Computed values

At the G0W0@ωB97X-D3(BJ)//ωB97X-D3(BJ) level, gaseous MoCl5(OMe2) (name: pentachloro(dimethyl ether)molybdenum) (remark: not checked against measurements) shows a binding energy of occupied level 13 (counted from the highest, with levels of like energy grouped) of 13.9 eV, a binding energy of occupied level 14 (counted from the highest, with levels of like energy grouped) of 14.5 eV, a binding energy of occupied level 15 (counted from the highest, with levels of like energy grouped) of 14.7 eV, a binding energy of occupied level 16 (counted from the highest, with levels of like energy grouped) of 15.2 eV, a binding energy of occupied level 17 (counted from the highest, with levels of like energy grouped) of 17.5 eV and a binding energy of occupied level 18 (counted from the highest, with levels of like energy grouped) of 17.5 eV.
At the G0W0@ωB97X-D3(BJ)//ωB97X-D3(BJ) level, gaseous CoCp(chd) (name: (1,3-cyclohexadiene)(cyclopentadienyl)cobalt) (remark: not checked against measurements) shows a binding energy of occupied level 13 (counted from the highest, with levels of like energy grouped) of 13.6 eV, a binding energy of occupied level 14 (counted from the highest, with levels of like energy grouped) of 13.8 eV, a binding energy of occupied level 15 (counted from the highest, with levels of like energy grouped) of 14.2 eV, a binding energy of occupied level 16 (counted from the highest, with levels of like energy grouped) of 15.2 eV, a binding energy of occupied level 17 (counted from the highest, with levels of like energy grouped) of 16.2 eV and a binding energy of occupied level 18 (counted from the highest, with levels of like energy grouped) of 16.8 eV.
According to G0W0@ωB97X-D3(BJ)//ωB97X-D3(BJ), gaseous WH2Cl2 (name: dichlorodihydridotungsten) (remark: not checked against measurements) has a binding energy of occupied level 13 (counted from the highest, with levels of like energy grouped) of 14.4 eV and a binding energy of occupied level 14 (counted from the highest, with levels of like energy grouped) of 25.2 eV.
At the G0W0@ωB97X-D3(BJ)//ωB97X-D3(BJ) level, gaseous SiH3(hmds) (name: (bis(trimethylsilyl)amino)silane) shows a binding energy of occupied level 13 (counted from the highest, with levels of like energy grouped) of 16.6 eV and a binding energy of occupied level 14 (counted from the highest, with levels of like energy grouped) of 17.8 eV.
At the G0W0@ωB97X-D3(BJ)//ωB97X-D3(BJ) level, gaseous WOBr (name: bromooxotungsten) (remark: not checked against measurements) shows a binding energy of occupied level 13 (counted from the highest, with levels of like energy grouped) of 28.6 eV.
According to G0W0@ωB97X-D3(BJ)//ωB97X-D3(BJ), gaseous MoOBr2 (name: dibromooxomolybdenum) (remark: not checked against measurements) has a binding energy of occupied level 13 (counted from the highest, with levels of like energy grouped) of 24.1 eV and a binding energy of occupied level 14 (counted from the highest, with levels of like energy grouped) of 29.1 eV.
At the G0W0@ωB97X-D3(BJ)//ωB97X-D3(BJ) level, gaseous HNiPr2 (name: diisopropylamine) shows a binding energy of occupied level 13 (counted from the highest, with levels of like energy grouped) of 18.8 eV and a binding energy of occupied level 14 (counted from the highest, with levels of like energy grouped) of 19.6 eV.
According to G0W0@ωB97X-D3(BJ)//ωB97X-D3(BJ), gaseous c-C4H2F6 (name: 1,1,2,2,3,3-hexafluorocyclobutane) (remark: not checked against measurements) has a binding energy of occupied level 13 (counted from the highest, with levels of like energy grouped) of 20.3 eV, a binding energy of occupied level 14 (counted from the highest, with levels of like energy grouped) of 20.8 eV, a binding energy of occupied level 15 (counted from the highest, with levels of like energy grouped) of 21.8 eV, a binding energy of occupied level 16 (counted from the highest, with levels of like energy grouped) of 23.6 eV, a binding energy of occupied level 17 (counted from the highest, with levels of like energy grouped) of 24.0 eV and a binding energy of occupied level 18 (counted from the highest, with levels of like energy grouped) of 28.5 eV.
At the G0W0@ωB97X-D3(BJ)//ωB97X-D3(BJ) level, gaseous SiCl3(StBu) (name: (tert-butanethiolato)trichlorosilane) shows a binding energy of occupied level 13 (counted from the highest, with levels of like energy grouped) of 15.7 eV, a binding energy of occupied level 14 (counted from the highest, with levels of like energy grouped) of 16.0 eV, a binding energy of occupied level 15 (counted from the highest, with levels of like energy grouped) of 17.3 eV and a binding energy of occupied level 16 (counted from the highest, with levels of like energy grouped) of 18.7 eV.
At the G0W0@ωB97X-D3(BJ)//ωB97X-D3(BJ) level, gaseous Ru(O2CH)3 (name: tris(formato)ruthenium) (remark: not checked against measurements) shows a binding energy of occupied level 13 (counted from the highest, with levels of like energy grouped) of 16.6 eV, a binding energy of occupied level 14 (counted from the highest, with levels of like energy grouped) of 17.1 eV, a binding energy of occupied level 15 (counted from the highest, with levels of like energy grouped) of 17.6 eV, a binding energy of occupied level 16 (counted from the highest, with levels of like energy grouped) of 20.7 eV, a binding energy of occupied level 17 (counted from the highest, with levels of like energy grouped) of 20.9 eV and a binding energy of occupied level 18 (counted from the highest, with levels of like energy grouped) of 30.9 eV.
At the G0W0@ωB97X-D3(BJ)//ωB97X-D3(BJ) level, gaseous GeMe3(OiPr) (name: isopropoxytrimethylgermane) (remark: not checked against measurements) shows a binding energy of occupied level 13 (counted from the highest, with levels of like energy grouped) of 22.2 eV, a binding energy of occupied level 14 (counted from the highest, with levels of like energy grouped) of 23.0 eV, a binding energy of occupied level 15 (counted from the highest, with levels of like energy grouped) of 24.3 eV and a binding energy of occupied level 16 (counted from the highest, with levels of like energy grouped) of 30.0 eV.
At the G0W0@ωB97X-D3(BJ)//ωB97X-D3(BJ) level, gaseous PH(NEt2)2 (name: bis(diethylamino)phosphine) shows a binding energy of occupied level 13 (counted from the highest, with levels of like energy grouped) of 14.8 eV, a binding energy of occupied level 14 (counted from the highest, with levels of like energy grouped) of 15.6 eV, a binding energy of occupied level 15 (counted from the highest, with levels of like energy grouped) of 16.1 eV, a binding energy of occupied level 16 (counted from the highest, with levels of like energy grouped) of 16.6 eV, a binding energy of occupied level 17 (counted from the highest, with levels of like energy grouped) of 18.1 eV and a binding energy of occupied level 18 (counted from the highest, with levels of like energy grouped) of 19.1 eV.
According to G0W0@ωB97X-D3(BJ)//ωB97X-D3(BJ), gaseous FeCp(CO) (name: carbonyl(cyclopentadienyl)iron) (remark: not checked against measurements) has a binding energy of occupied level 13 (counted from the highest, with levels of like energy grouped) of 13.2 eV, a binding energy of occupied level 14 (counted from the highest, with levels of like energy grouped) of 13.3 eV, a binding energy of occupied level 15 (counted from the highest, with levels of like energy grouped) of 13.6 eV, a binding energy of occupied level 16 (counted from the highest, with levels of like energy grouped) of 13.8 eV, a binding energy of occupied level 17 (counted from the highest, with levels of like energy grouped) of 15.2 eV and a binding energy of occupied level 18 (counted from the highest, with levels of like energy grouped) of 15.4 eV.
At the G0W0@ωB97X-D3(BJ)//ωB97X-D3(BJ) level, gaseous NiCp2 (name: bis(cyclopentadienyl)nickel) (remark: not checked against measurements) shows a binding energy of occupied level 13 (counted from the highest, with levels of like energy grouped) of 13.0 eV, a binding energy of occupied level 14 (counted from the highest, with levels of like energy grouped) of 13.5 eV, a binding energy of occupied level 15 (counted from the highest, with levels of like energy grouped) of 13.7 eV, a binding energy of occupied level 16 (counted from the highest, with levels of like energy grouped) of 13.9 eV, a binding energy of occupied level 17 (counted from the highest, with levels of like energy grouped) of 17.3 eV and a binding energy of occupied level 18 (counted from the highest, with levels of like energy grouped) of 17.5 eV.
At the G0W0@ωB97X-D3(BJ)//ωB97X-D3(BJ) level, gaseous BiPh (name: phenylbismuth) (remark: not checked against measurements) shows a binding energy of occupied level 13 (counted from the highest, with levels of like energy grouped) of 15.3 eV, a binding energy of occupied level 14 (counted from the highest, with levels of like energy grouped) of 16.4 eV, a binding energy of occupied level 15 (counted from the highest, with levels of like energy grouped) of 16.9 eV, a binding energy of occupied level 16 (counted from the highest, with levels of like energy grouped) of 17.5 eV, a binding energy of occupied level 17 (counted from the highest, with levels of like energy grouped) of 18.5 eV and a binding energy of occupied level 18 (counted from the highest, with levels of like energy grouped) of 19.5 eV.
According to G0W0@ωB97X-D3(BJ)//ωB97X-D3(BJ), gaseous SnClI2 (name: chlorodiiodotin) (remark: not checked against measurements) has a binding energy of occupied level 13 (counted from the highest, with levels of like energy grouped) of 15.7 eV, a binding energy of occupied level 14 (counted from the highest, with levels of like energy grouped) of 16.2 eV, a binding energy of occupied level 15 (counted from the highest, with levels of like energy grouped) of 21.4 eV, a binding energy of occupied level 16 (counted from the highest, with levels of like energy grouped) of 21.8 eV and a binding energy of occupied level 17 (counted from the highest, with levels of like energy grouped) of 24.8 eV.